1. ordered CuIn0.5Al0.5Te2 (space group I-4, tetragonal): r2SCAN+rVV10 highest phonon frequency 315 cm-1, highest longitudinal phonon frequency at gamma 313 cm-1, mean phonon frequency 139 cm-1, Debye temperature of the mean phonon frequency 266 K, widest phonon gap 102 cm-1, zero point energy 25.8 meV/atom
2. Ag3RuF8 (space group C222, orthorhombic): DFT-r2SCAN (remark: has imaginary modes; may be too low, without LO-TO splitting) highest phonon frequency 620 cm-1
3. Ba4AgSb3O12 (space group Im-3m, cubic): DFT-r2SCAN highest phonon frequency 763 cm-1, highest longitudinal phonon frequency at gamma 750 cm-1, mean phonon frequency 276 cm-1, Debye temperature of the mean phonon frequency 529 K, widest phonon gap 39 cm-1, zero point energy 51.2 meV/atom
4. Cu3Au-type VIr3: DFT-r2SCAN highest phonon frequency 286 cm-1, mean phonon frequency 161 cm-1, Debye temperature of the mean phonon frequency 309 K, widest phonon gap 0 cm-1, zero point energy 29.9 meV/atom, isochoric specific heat at 298 K 0.151 J/(g K)
5. NH4CN7 (space group P21): r2SCAN+rVV10 highest phonon frequency 3519 cm-1, highest longitudinal phonon frequency at gamma 3519 cm-1, mean phonon frequency 1022 cm-1, Debye temperature of the mean phonon frequency 1961 K, widest phonon gap 709 cm-1, zero point energy 190.1 meV/atom
6. CaMoF5 (space group C2/c): r2SCAN+U highest phonon frequency 642 cm-1, highest longitudinal phonon frequency at gamma 642 cm-1, mean phonon frequency 261 cm-1, Debye temperature of the mean phonon frequency 501 K, widest phonon gap 36 cm-1, zero point energy 48.6 meV/atom
7. WPO5 (space group P2_12_12_1, orthorhombic): r2SCAN+U highest phonon frequency 1267 cm-1, highest longitudinal phonon frequency at gamma 1266 cm-1, mean phonon frequency 475 cm-1, Debye temperature of the mean phonon frequency 912 K, widest phonon gap 145 cm-1, zero point energy 88.4 meV/atom
8. Bi2FeO6 (space group P4_2/mnm, tetragonal): r2SCAN+U (remark: has imaginary modes; may be too low, without LO-TO splitting) highest phonon frequency 593 cm-1